Simulation summary

r²SCAN on r²SCAN+rVV10 geometries predicts that a surface Si atom (bonded to Si and 2 Ge, and to F of the adsorbate; 0.4 Å below the adsorbate-free surface's top heavy atom; one of 2 alike) beside reacted XeF2 (split into Xe (with no bond to the surface) and 2 × F (on Si)) on bare Si0.5Ge0.5(100), with buckled dimers (p(2×2)) (coverage 0.82 per nm²) (remark: one random arrangement of the alloy; other products may be lower) has a ground-state QTAIM charge of Si of 0.94 e, a q$_{Bader}$(Si) with the core hole (hole charge included) of 0.20 e and a range of initial-state Si 2p3/2 core-level shifts among like atoms (max − min) of 0.33 eV.
DFT (r2SCAN) predicts that Si on Ni's site in amorphous Ni50Ta50 (mean over sites) (remark: a learned potential made the glass) has an electrons lost by Si according to Bader charge analysis of -0.56 e, a Bader region volume of the Si atom of 14.2 Å³, a μ(Si) of 0 μB and a d$_{NN}$ of Si of 2.27 Å.
r²SCAN on r²SCAN+rVV10 geometries gives a Si atom (in ClH2Si; bonded to 2 H and Cl, and to O of the surface) of reacted SiH2Cl2 (split into ClH2Si (on O) and Cl (on Al)) on bare amorphous Al$_{2}$O$_{3}$ substrate (0.90 nm⁻² coverage) (remark: one small patch, and a learned potential made the glass; other products may be lower) a ground-state QTAIM charge of Si of 2.83 e, a q$_{Bader}$(Si) with the core hole (hole charge included) of 2.33 e and a ΔN$_{Bader}$ of the adsorbate (core-hole state minus ground state, overestimates charge transfer) of 0.25.
r²SCAN on r²SCAN+rVV10 geometries predicts that a Si atom (bonded to 2 Cl, and to O and Ir of the surface) of intact adsorbed SiCl2 on Ir(111) with a quarter monolayer of O adsorbed at fcc hollows in a (2×2) pattern (0.98 nm⁻² coverage) (remark: a bond of the surface opens) has a ground-state QTAIM charge of Si of 2.61 e, a q$_{Bader}$(Si) with the core hole (hole charge included) of 1.87 e and a ΔN$_{Bader}$ of the adsorbate (core-hole state minus ground state, overestimates charge transfer) of 1.32.
r²SCAN on r²SCAN+rVV10 geometries predicts that a surface Si atom (bonded to 4 Ti and Si, and to Ta of the adsorbate; 0.1 Å above the adsorbate-free surface's top heavy atom) beside intact adsorbed Ta(NtBu)(NEt2)3 on bare TiSi$_{2}$ (001) substrate (C54 phase) (0.64 nm⁻² coverage) (remark: the thin slab distorts; the surface is metastable, as it has a lower form; partly dissociated, with a bond stretched by over 18%; at best metastable, as a reacted form is lower; a bond of the surface opens) has a ground-state QTAIM charge of Si of -0.81 e and a q$_{Bader}$(Si) with the core hole (hole charge included) of -1.19 e.
DFT (r2SCAN) predicts that $\mathrm{Si_{Al}}$–$\mathrm{Zn_{Al}}$ in AlN (charge 0, atom: Si with 4 N at 1.73 to 1.79 Å, part of the defect) has a Si Bader charge q (ground state) of 3.05 e.
r²SCAN on r²SCAN+rVV10 geometries predicts that a surface Si atom (bonded to O and 2 C, and to O of the adsorbate; 1.5 Å below the adsorbate-free surface's top heavy atom) beside reacted acetone (turned into C4H9O (with CH3 from the slab, on Si)) on amorphous SiO2 with 2.1 OSiMe3 and 2.1 OH per nm² (coverage 0.69 per nm²) (remark: one small patch, and a learned potential made the glass; the surface is metastable, as it has a lower form; other products may be lower) has a ground-state QTAIM charge of Si of 3.01 e and a q$_{Bader}$(Si) with the core hole (hole charge included) of 2.63 e.
r²SCAN on r²SCAN+rVV10 geometries predicts that a Si atom (bonded to 4 O, and to O of the surface) of intact adsorbed Si(OEt)4 on hydroxylated monoclinic ZrO2(-111), with 4.5 bridging OH per nm² (coverage 0.75 per nm²) (remark: a bond of the surface opens) has a ground-state QTAIM charge of Si of 3.20 e, a q$_{Bader}$(Si) with the core hole (hole charge included) of 3.31 e and a ΔN$_{Bader}$ of the adsorbate (core-hole state minus ground state, overestimates charge transfer) of 0.28.
DFT (r2SCAN) gives Mg on Si's site next to Si on N's site in β-Si3N4 (space group P63/m) (charge -1, on the N site with 3 Si at 1.73 Å) a Si Bader charge averaged over 2 atoms of the type with the lower signed value among 2 types 3.1 Å from the defect center of 1.79 e, a 2-atom average QTAIM charge for the higher-valued of 2 kinds of Si site 3.1 Å from the defect centre of 3.09 e, a Si Bader charge (mean of 2 atoms, 3.2 Å from defect centre) of 3.08 e, an atoms-in-molecules (AIM) charge of one silicon atom 3.3 Å from the defect's center of 3.08 e, an atoms-in-molecules (AIM) charge of one nitrogen atom 3.4 Å from the defect's center of -2.34 e and an atoms-in-molecules (AIM) charge of one nitrogen atom 3.7 Å from the defect's center of -2.32 e.
DFT (r2SCAN) predicts that N on C's site next to N on C's site in 4H-SiC (space group P63mc) (4H polytype, charge 0, on the C site with 4 Si at 1.89 Å and the C site with 4 Si at 1.88 to 1.90 Å, atom: Si with 2 C at 1.84 Å, 1 N at 1.86 Å and 3 Si at 2.40 to 2.58 Å, 1.9 Å from the defect) has a Si Bader charge q (ground state) of 1.83 e and a Si Bader charge variation ΔQ with respect to the perfect lattice of -0.91 e.
r²SCAN on r²SCAN+rVV10 geometries gives a Si atom (bonded to H and 3 N) of intact adsorbed SiH(NMe2)3 on clean (110)-oriented GaAs surface (0.74 nm⁻² coverage) a ground-state QTAIM charge of Si of 2.95 e, a q$_{Bader}$(Si) with the core hole (hole charge included) of 2.71 e and a ΔN$_{Bader}$ of the adsorbate (core-hole state minus ground state, overestimates charge transfer) of 0.16.
DFT (r2SCAN) predicts that $\mathrm{Cd_{Ga}}$–$\mathrm{Si_{Ga}}$ in GaP (charge 0, atom: Si with 4 P at 2.24 to 2.29 Å, part of the defect) has a Si Bader charge q (ground state) of 1.97 e.
r²SCAN on r²SCAN+rVV10 geometries gives a Si atom (bonded to 3 O and C) of intact adsorbed SiPh(OMe)3 on Mo(110) (clean surface) (0.65 nm⁻² coverage) a ground-state QTAIM charge of Si of 3.07 e, a q$_{Bader}$(Si) with the core hole (hole charge included) of 2.83 e and a ΔN$_{Bader}$ of the adsorbate (core-hole state minus ground state, overestimates charge transfer) of 0.69.